{"formula": "Li2CrBr5", "sg": "Cm", "xc": "GGA-PBEsol", "mean distance from the Cr site to its 5 nearest neighbours [Å]": 2.475}